triclinic CuGdGe24HP5Si32 in P1, no. 1 was studied in DFT (r2SCAN), where its shear modulus μ equals 55 GPa and its tensile modulus equals 134 GPa.

Hf4Zr2N5 in C2/m was studied in DFT (PBEsol), where its magnetic moment equals 0.0 μ_B/atom.

A (01-1) slab of triclinic Cs4Cu2Ga2Li4S3Se5 in P1, no. 1 was studied in DFT (r2SCAN), where its surface energy σ equals 0.4 J m-2.

Ga3BN4 in Cc was studied in hybrid DFT (HSE06), where its ΔEf equals -0.5 eV per atom.

monoclinic Ag2CO3 was studied in DFT (r2SCAN), where its ΔEf equals -0.8 eV per atom. In experiments on it, the formation enthalpy is -505.8 kJ/mol (298 K).

tetragonal Al2SrTe4 in P4/nbm, no. 125 was studied in r2SCAN+rVV10, where its ρ equals 4.68 g cm⁻³, its formation energy with respect to competing phases equals -40 meV per atom and its cohesive energy equals 3.76 eV per atom.

Within DFT (r2SCAN), the (112) surface of Gd2MgGeO6 in P21/c is found to have a surface energy σ of 1.4 J m-2.

Within DFT (r2SCAN), the (10-12) surface of nickeline (NiAs) in P63/mmc (no spin) is found to have a vacuum work function of 5.0 eV.